r2SCAN meta-GGA run on AgSn2 in Fm-3m, +1.6% biaxial strain in the (111) plane (remark: without LO-TO splitting) finished: highest Γ-point phonon frequency = 121 cm⁻¹
PET-OMAD-S (machine-learned potential) run on NiAs-type SnCu, (10-10) in-plane biaxial strain of +1.2% (remark: without LO-TO splitting) finished: highest Γ-point phonon frequency = 219 cm⁻¹
DFT (PBEsol) run on Be2Cd3STe4 in Imm2, at 4 GPa (remark: without LO-TO splitting) finished: highest Γ-point phonon frequency = 579 cm⁻¹
r2SCAN meta-GGA run on cubic VOs in #221 (remark: without LO-TO splitting) finished: highest Γ-point phonon frequency = 106 cm⁻¹